First-principles data

Calculations on Hg5O4Br2 in Ibam, no. 72 with r2SCAN yield an effective mass of holes in the b direction of 0.80 m_0, a hole eff. mass (a direction) of 2.8 m_0 and a hole effective mass along the c axis of 6.5 m_0. With r2SCAN+U+rVV10, we obtain for Co(OH)F in R3m, no. 160 an in-plane (ab) hole effective mass of 3.4 m_0. With r2SCAN+U+rVV10, we obtain for KVAsI6 in P312, no. 149 an in-plane (ab) hole effective mass of 7.6 m_0 and a hole effective mass along the c axis of 8.4 m_0. With r2SCAN, we obtain for MgPdO3 in R3c, no. 161 an in-plane (ab) hole effective mass of 3.2 m_0 and a hole effective mass along the c axis of 1.3 m_0. Calculations on C15H13ClN2S in P-1 with r2SCAN+rVV10 yield a hole eff. mass (5° from [10−1]) of 3.4 m_0 and an effective hole mass at 20 degrees from the direction perpendicular to the a–c plane of 12 m_0. Calculations on CsGe2Cl5 in I4/mcm with r2SCAN+rVV10 yield an in-plane (ab) hole effective mass of 3.4 m_0 and a hole effective mass along the c axis of 18 m_0. Calculations on VF4 in P2_1/c, no. 14 with r2SCAN+U+rVV10 yield a hole effective mass along the c axis of 3.9 m_0 and an effective mass of holes in the b direction of 45 m_0. With r2SCAN, we obtain for β-AgVO3 in C2/m a hole eff. mass (4° from [10−1]) of 4.1 m_0, an effective mass of holes in the b direction of 5.8 m_0 and an effective mass of holes at 22° to the ab-plane normal of 12 m_0.